Simulation summary

[PBEsol ΔSCF on r²SCAN+rVV10 geometries] OH-terminated α-cristobalite SiO2(101) bearing 4.9 single Si–OH groups per square nanometer, C atom (in C9H23HfN2O; bonded to 3 H and N; 3.9 Å above the adsorbate-free surface's top heavy atom) of the adsorbed product of the step O-Hf(NEtMe)3* + iPrOH → O-Hf(NEtMe)2(OiPr)* + HNEtMe (earlier: Hf(NEtMe)4 binds at O-H and loses NEtMe as HNEtMe), coverage 0.61 per nm² (remark: its lab check passed, but had no case like this; the product may have lower forms): binding energy Eb of the carbon 1s level with respect to the vacuum level of the surface without adsorbates (calibrated to one measured line) = 290.58 eV